crystal; symmetry; case; theory; result; observed
α-CdSO4; Pmn21; -; PBE; "density ρ 4.42 g/cm3; E_hull (compound itself excluded from the hull) 10 meV atom⁻¹; cohesion energy 4.05 eV per atom"; density 4.691 g/cm³ (orthorhombic)
SrAcCuH6; No. 5; -; r2SCANh; "calculated smallest direct gap 2.45 eV; density ρ 4.94 g/cm3; E_hull (compound itself excluded from the hull) 112 meV atom⁻¹"; -
barium manganese arsenide; No. 139; transition: Néel; PBE linear response, mean field; mean-field Néel temperature T_N from linear-response theory 1101 K; -
Cs2C12(C2O4); No. 2; -; r2SCAN+rVV10; net magnetic moment μ 0.00 μB per atom; -
La12Lu3Ni2; I4/mmm; -; r²SCAN; net magnetic moment μ 0.00 μB per atom; -
MgCO3; P63/mmc; -; r2SCAN+rVV10; calculated smallest direct gap 4.25 eV; -
Cs2NaLaP2; No. 115; -; HSE06; calculated smallest direct gap 2.18 eV; -
SrPdH3; No. 221; compare: elements; PBE; "PBE-optimized volume 11.38 A^3/atom; formation energy (DFT-PBE) -0.513 eV per atom"; -
rhombohedral cesium germanium tribromide; -; start: r²SCAN; GW (G₀W₀@r2SCAN); calculated Eg 2.20 eV; -
LuCrB4; No. 65; -; r²SCAN; "largest atom-resolved magnetic moment 1.55 Bohr magnetons; magnetic polarization J 0.00 T; modulus of the electron spin polarization P(EF) 0.0 %; energy gain of the FM state over the most stable alternative spin configuration -203 meV per magnetic atom"; -
NiCrS2Cl; No. 62; -; r²SCAN; formation energy -0.89 eV per atom; -
SeO3Cl2; No. 8; -; r2SCAN+D4; net magnetic moment μ 0.00 μB per atom; -
Cu2InAlTe4; No. 82; -; r2SCAN+rVV10; formation energy -0.36 eV per atom; -
GdCu2; No. 74; -; PBE; "largest atom-resolved magnetic moment 6.99 Bohr magnetons; magnetic polarization J 0.00 T; modulus of the electron spin polarization P(EF) 0.0 %; energy gain of the FM state over the most stable alternative spin configuration -7 meV per magnetic atom"; -
ZrIrPtCu; Pmmm; -; r²SCAN; atomic volume 15.3 A^3/atom; -
Ca3InP3; No. 62; -; HSEsol; "calculated smallest direct gap 1.58 eV; density ρ 3.32 g/cm3; E_hull (compound itself excluded from the hull) -9 meV atom⁻¹"; density 3.25 g/cm³ (orthorhombic, X-ray density)
CoMn2F6; No. 12; -; r2SCAN+U; "density ρ 4.44 g/cm3; E_hull (compound itself excluded from the hull) 25 meV atom⁻¹"; -
RuGe4P4; No. 1; -; r²SCAN; net magnetic moment μ 0.00 μB per atom; -
YOs2B2; No. 139; -; r²SCAN; "density ρ 10.80 g/cm3; cohesion energy 7.00 eV per atom; Fermi-level density of states 0.45 per eV per atom"; -
RbTaB2O6; No. 31; -; r²SCAN; net magnetic moment μ 0.00 μB per atom; -
Na2HgIn; F-43m; -; r²SCAN; net magnetic moment μ 0.00 μB per atom; -
NiSbO4; No. 109; -; r2SCAN+U; "largest atom-resolved magnetic moment 1.23 Bohr magnetons; magnetic polarization J 0.18 T; modulus of the electron spin polarization P(EF) 100 %; energy gain of the FM state over the most stable alternative spin configuration 67 meV per magnetic atom"; -
CsBiCl6; No. 148; -; r2SCAN+rVV10; formation energy -1.22 eV per atom; -
Bi4Co3MnO12; P1; -; r²SCAN; "largest atom-resolved magnetic moment 2.72 Bohr magnetons; magnetic polarization J 0.01 T; modulus of the electron spin polarization P(EF) 38 %; energy gain of the FM state over the most stable alternative spin configuration -12 meV per magnetic atom"; -
rock-salt SnAs; Fm-3m; -; r2SCAN+rVV10; "density ρ 6.85 g/cm3; E_hull (compound itself excluded from the hull) -8 meV atom⁻¹; cohesion energy 3.35 eV per atom; Fermi-level density of states 0.30 per eV per atom"; -
tetragonal iron(II) selenide; -; -; r2SCAN linear response, Monte Carlo; Néel temperature from linear-response theory 243 K; -
FeTaCl7; No. 131; -; r2SCAN+rVV10; "largest atom-resolved magnetic moment 3.51 Bohr magnetons; magnetic polarization J 0.00 T; energy gain of the FM state over the most stable alternative spin configuration -66 meV per magnetic atom"; -
Ra2HfWO6; I4/mmm; -; harmonic phonons (r2SCAN+U, with PBEsol+U's Born charges); "minimum Γ-point optical phonon frequency using r2SCAN with a Hubbard U correction (imaginary modes negative) 96 cm^-1; highest zone-centre mode frequency from r²SCAN+U, neglecting LO–TO splitting 771 cm^-1; r2SCAN+U frequency of the lowest cell-doubling zone-boundary phonon (imaginary modes listed as negative) 64 cm^-1; imaginary soft-mode frequency from r2SCAN with a Hubbard U correction (most negative value, 0 if none) 0 cm^-1; highest r2SCAN+U phonon frequency 771 cm^-1; ⟨ωph⟩ (r2SCAN+U) 285 cm^-1"; -
Tl2HfF6; No. 189; -; HSE06; atomic volume 15.7 A^3/atom; -
UPtGa2; No. 63; -; PBE; formation energy -0.52 eV per atom; -
CsNiCrF6; Imma; -; PBE; net magnetic moment μ 0.11 μB per atom; -
Rh3PdSi4; No. 146; no spin; r²SCAN; "shear modulus G 81 GPa; elastic modulus (E) 217 GPa"; -